First-principles data

## rock-salt LaSe in Fm-3m
PBEsol results
energy of formation: -2.03 eV per atom
measured: formation enthalpy = -405 kJ/mol (cubic, 298 K)

## RuRh in P-3m1
MACE-MPA-0 (machine-learned potential) results
energy of formation: 0.00 eV per atom

## RuRhNiAl₃ in P4mm
LDA results
energy of formation: -0.83 eV per atom

## Al₃PN₂ in P3m1
TPSS results
energy of formation: -0.89 eV per atom